At the PET-MAD-S 1.6 (machine-learned potential) level, Hf6Zn4CdSi (Cmmm) shows a minimum optical phonon frequency ω_min at the Γ point (imaginary modes negative) of 72.25 cm^-1. According to PET-OMat-S (machine-learned potential), Ta3TiC2Pb2 (P3m1) has a minimum optical phonon frequency ω_min at the Γ point (imaginary modes negative) of 41.11 cm^-1. At the GFN1-xTB (tight binding) level, TiIr7 (Fm-3m) shows a minimum optical phonon frequency ω_min at the Γ point (imaginary modes negative) of 82.74 cm^-1. According to rVV10, C8H12N4 (P-1) (at 2 GPa) has a minimum optical phonon frequency ω_min at the Γ point (imaginary modes negative) of 93.72 cm^-1. At the HSE12 level, Zr4GaSi (I422) shows a minimum optical phonon frequency ω_min at the Γ point (imaginary modes negative) of 116.8 cm^-1. At the PBEsol level, CoCuO4 (I41md) shows a minimum optical phonon frequency ω_min at the Γ point (imaginary modes negative) of 48.44 cm^-1. According to rVV10, C2H3AuClN (P21/m) (external pressure of 1.5 GPa) has a minimum optical phonon frequency ω_min at the Γ point (imaginary modes negative) of 27.01 cm^-1. At the rigid-ion Morse (force field) level, MgTiO3 (Cmcm) shows a minimum optical phonon frequency ω_min at the Γ point (imaginary modes negative) of 55.92 cm^-1. According to PET-OMat-S+D3(BJ) (machine-learned potential), RbVN2 (Fd-3m) has a minimum optical phonon frequency ω_min at the Γ point (imaginary modes negative) of -102.9 cm^-1. At the PET-OMat-S (machine-learned potential) level, LaYMn2CSi2 (Cm) shows a minimum optical phonon frequency ω_min at the Γ point (imaginary modes negative) of 111.2 cm^-1. At the PET-OMat-S (machine-learned potential) level, TaWCo6 (Pmm2) shows a minimum optical phonon frequency ω_min at the Γ point (imaginary modes negative) of 102.6 cm^-1. According to rVV10, C3H9ISn (P21/m) (external pressure of 1.5 GPa) has a minimum optical phonon frequency ω_min at the Γ point (imaginary modes negative) of -118.8 cm^-1. At the HSE06 level, TiRu2Al5 (Pmmm) shows a minimum optical phonon frequency ω_min at the Γ point (imaginary modes negative) of -90.27 cm^-1. At the PET-MAD-S 1.6+D3(BJ) (machine-learned potential) level, C4H10N2O4 (P212121) (at 2 GPa) shows a minimum optical phonon frequency ω_min at the Γ point (imaginary modes negative) of 53.16 cm^-1. At the PET-OMat-S (machine-learned potential) level, RuRhP (F-43m) shows a minimum optical phonon frequency ω_min at the Γ point (imaginary modes negative) of 201.6 cm^-1. At the PET-OMat-S (machine-learned potential) level, HfNi2As2 (I4/mmm) shows a minimum optical phonon frequency ω_min at the Γ point (imaginary modes negative) of 98.01 cm^-1. At the optPBE-vdW level, Ti2WAl (P4/mmm) shows a minimum optical phonon frequency ω_min at the Γ point (imaginary modes negative) of 179.2 cm^-1. At the PET-OMat-S (machine-learned potential) level, Cd8Cu (C2/m) shows a minimum optical phonon frequency ω_min at the Γ point (imaginary modes negative) of 15.05 cm^-1. At the PET-OMAD-S+D3(BJ) (machine-learned potential) level, C28H16S2 (P21/c) (at 4.5 GPa) shows a minimum optical phonon frequency ω_min at the Γ point (imaginary modes negative) of 32.13 cm^-1. According to r2SCAN, MgIrLi2 (F-43m) has a minimum optical phonon frequency ω_min at the Γ point (imaginary modes negative) of 195.8 cm^-1. According to MACE-MPA-0 (machine-learned potential), Hf2ScN (P63/mmc) has a minimum optical phonon frequency ω_min at the Γ point (imaginary modes negative) of 34.69 cm^-1. At the PET-OMat-S (machine-learned potential) level, NbMnC (P-62m) shows a minimum optical phonon frequency ω_min at the Γ point (imaginary modes negative) of 186.4 cm^-1. At the PBEsol level, K2NaSbO4 (I-4) shows a minimum optical phonon frequency ω_min at the Γ point (imaginary modes negative) of 36.21 cm^-1, an average high-frequency dielectric constant of 2.792, a mean long-wavelength refractive index of 1.671 and a birefringence n∥ − n⊥ relative to the optic axis of -0.007. According to SevenNet-0 (machine-learned potential), Y2ScIrIn3Sn2 (Amm2) (remark: doubtful: it relaxed to a cell whose proportions differ from the given one's by over 8%) has a minimum optical phonon frequency ω_min at the Γ point (imaginary modes negative) of 44.82 cm^-1. At the r2SCAN+D3(BJ) level, C9H5F3MoO3 (P1) (external pressure of 2 GPa) shows a minimum optical phonon frequency ω_min at the Γ point (imaginary modes negative) of 53.95 cm^-1. At the rVV10 level, YAgSe2 (R-3m) shows a minimum optical phonon frequency ω_min at the Γ point (imaginary modes negative) of 50.07 cm^-1. At the MACE-MPA-0 (machine-learned potential) level, RhPt5Ag4 (P4/mmm) shows a minimum optical phonon frequency ω_min at the Γ point (imaginary modes negative) of 27.92 cm^-1. At the SevenNet-0 (machine-learned potential) level, K2CdH4 (I4/mmm) shows a minimum optical phonon frequency ω_min at the Γ point (imaginary modes negative) of -298.9 cm^-1. At the vdW-DF2 level, ordered CoS0.5Se0.5 (I-42d) shows a minimum optical phonon frequency ω_min at the Γ point (imaginary modes negative) of 20.92 cm^-1. At the r2SCAN level, Sc6IrCo5 (Cmmm) (remark: doubtful) shows a minimum optical phonon frequency ω_min at the Γ point (imaginary modes negative) of 109.7 cm^-1. At the MACE-MPA-0 (machine-learned potential) level, FeRh2Pt3 (P3m1) shows a minimum optical phonon frequency ω_min at the Γ point (imaginary modes negative) of 42.92 cm^-1. According to HSE06+D3(BJ), ZrTaSe2Te2 (P-3m1) has a minimum optical phonon frequency ω_min at the Γ point (imaginary modes negative) of 36.67 cm^-1.